Simulation summary

## zirconium substituted on the hafnium site at the 180° domain wall on (100) in ferroelectric Pca2_1 Hf0.5Zr0.5O2, with the tetragonal pattern kept and the polar layers in register, cations ordered in planes that alternate along c, charge 0, defect at (0, 0, 0) of the non-polar parent's cell, one defect per 51 Å² of wall
r2SCAN+rVV10 results
d_min(Zr) at the lowest-energy domain-wall site: 2.04 Å
Zr Bader charge at the energetically favoured wall site: 2.69 e
distance from Zr to its nearest bonded neighbor in the preferred domain: 2.03 Å
Q_B(Zr), lower-energy domain: 2.69 e